amorphous In-Ga-O with In:Ga = 1:5, Ga atom (bonded to 4 O; 2.50 Å from the defect) at an O vacancy with one H 2.2 Å away (charge -1; as H on metal; the missing O was bonded to 3 Ga; the metals nearest to the vacant site are Ga at 1.5 Å, Ga at 1.6 Å, Ga at 2.2 Å, In at 3.2 Å and Ga at 3.4 Å) by LAK on r²SCAN geometries (remark: such values missed their lab check; a learned potential made the glass; metals trap two of the electrons, and in HSE06 such forms are almost never as stable as charge +1) -> C_Q (e²qQ/h) of ⁷¹Ga 8.9 MHz
a-InGaZnO (In:Ga:Zn = 3:1:2), Ga atom (bonded to 4 O; 3.57 Å from the defect) at an O vacancy holding one H (charge -1; as H on metal; the missing O was bonded to 1 In and 3 Zn; nearest metals Zn at 1.7 Å, Zn at 1.9 Å, In at 2.0 Å, Zn at 2.1 Å and Zn at 3.3 Å) by DFT (r2SCAN) (remark: such values missed their lab check; a learned potential made the glass; it may ionize in a larger cell; metals trap two of the electrons, and in HSE06 such forms are almost never as stable as charge +1) -> C_Q (e²qQ/h) of ⁷¹Ga 15.5 MHz, η_Q 0.44
a-InGaZnO (In:Ga:Zn = 1:3:2), Ga atom (bonded to 4 O; 2.43 Å from the defect) at an O vacancy holding two H (charge +2; as one H on metal and a hydroxyl; the missing O was bonded to 1 Ga and 3 Zn; nearest metals Zn at 1.8 Å, Zn at 1.9 Å, Ga at 2.2 Å, Zn at 2.9 Å and Ga at 3.3 Å) by LAK on r²SCAN geometries (remark: such values missed their lab check; a learned potential made the glass) -> C_Q (e²qQ/h) of ⁷¹Ga -12.5 MHz
amorphous In-Ga-Zn oxide (In:Ga:Zn = 4:1:1), Ga atom (bonded to 5 O; 3.61 Å from the defect) at an O vacancy (charge 0; the missing O was bonded to 3 In; nearest metals In at 1.7 Å, In at 2.1 Å, In at 2.5 Å, In at 3.1 Å and In at 3.1 Å) by DFT (r2SCAN) (remark: such values missed their lab check; a learned potential made the glass; it may ionize in a larger cell) -> C_Q (e²qQ/h) of ⁷¹Ga -16.8 MHz, η_Q 0.84
a-Ga₂O₃, Ga atom (bonded to 4 O; 3.03 Å from the defect) at an O vacancy (charge +2; the missing O was bonded to 3 Ga; nearest metals Ga at 1.9 Å, Ga at 2.4 Å, Ga at 2.7 Å, Ga at 3.0 Å and Ga at 3.2 Å) by DFT (r2SCAN) (remark: such values missed their lab check; a learned potential made the glass) -> C_Q (e²qQ/h) of ⁷¹Ga -16.0 MHz, η_Q 0.49
amorphous In-Ga oxide (In:Ga = 2:1), Ga atom (neighbours O at 1.82, 1.86 and 1.94 Å; H at 1.66 Å; nearest metal In at 3.16 Å; 1.66 Å from the defect) at an O vacancy holding one H (charge +1; as H on metal; the missing O was bonded to 2 In and 1 Ga; nearest metals Ga at 1.9 Å, In at 2.1 Å, In at 2.4 Å, Ga at 3.0 Å and In at 3.1 Å) by DFT (r2SCAN) (remark: such values missed their lab check; a learned potential made the glass) -> C_Q (e²qQ/h) of ⁷¹Ga 23.9 MHz, η_Q 0.61
amorphous Ga-Zn-O with Ga:Zn = 2:1, Ga atom (bonded to 4 O; 3.43 Å from the defect) at an O vacancy (charge 0; the missing O was bonded to 2 Ga and 2 Zn; nearest metals Ga at 1.6 Å, Ga at 1.8 Å, Zn at 2.5 Å, Zn at 2.6 Å and Zn at 2.8 Å) by DFT (r2SCAN) (remark: such values missed their lab check; a learned potential made the glass) -> C_Q (e²qQ/h) of ⁷¹Ga 10.6 MHz, η_Q 0.58
amorphous In-Ga-Zn oxide (In:Ga:Zn = 2:1:2), Ga atom (bonded to 4 O; 3.74 Å from the defect) at an O vacancy holding one H (charge +1; as H on metal; the missing O was bonded to 2 In and 1 Zn; nearest metals In at 2.1 Å, Zn at 2.5 Å, Zn at 2.6 Å, In at 2.7 Å and Zn at 3.2 Å) by DFT (r2SCAN) (remark: such values missed their lab check; a learned potential made the glass) -> C_Q (e²qQ/h) of ⁷¹Ga 10.2 MHz, η_Q 0.84
amorphous Ga-Zn oxide (Ga:Zn = 1:2), Ga atom (bonded to 5 O; 3.33 Å from the defect) at an O vacancy holding one H (charge -1; as H on metal; the missing O was bonded to 4 Zn; nearest metals Zn at 1.7 Å, Zn at 2.0 Å, Zn at 2.3 Å, Zn at 2.7 Å and Zn at 3.3 Å) by DFT (r2SCAN) (remark: such values missed their lab check; a learned potential made the glass; it may ionize in a larger cell; metals trap two of the electrons, and in HSE06 such forms are almost never as stable as charge +1; includes a lasting rearrangement of the glass; the sign means little, as η is near 1) -> C_Q (e²qQ/h) of ⁷¹Ga 24.2 MHz, η_Q 0.94
amorphous Ga-Zn oxide (Ga:Zn = 5:1), Ga atom (bonded to 5 O at 1.83 to 2.05 Å) (the lower in coupling of 2 such), defect-free, quenched sample 8 by LAK on r²SCAN geometries (remark: such values missed their lab check; a learned potential made the glass) -> C_Q (e²qQ/h) of ⁷¹Ga -20.0 MHz
a-InGaZnO (In:Ga:Zn = 1:4:1), Ga atom (bonded to 5 O at 1.88 to 1.98 Å), quenched structure 4, no defects by LAK on r²SCAN geometries (remark: such values missed their lab check; a learned potential made the glass; the sign means little, as η is near 1) -> C_Q (e²qQ/h) of ⁷¹Ga -14.8 MHz
a-InGaZnO (In:Ga:Zn = 2:3:1), Ga atom (bonded to 4 O; to 5 O without the defect; 3.00 Å from the defect) at interstitial H (charge -1; as H on metal; nearest metals In at 1.9 Å, In at 2.0 Å, Ga at 3.0 Å, Ga at 3.2 Å and In at 3.4 Å) by DFT (r2SCAN) (remark: such values missed their lab check; a learned potential made the glass; the structure isn't a minimum in HSE06; usually not the lowest form at this charge) -> C_Q (e²qQ/h) of ⁷¹Ga -13.4 MHz, η_Q 0.46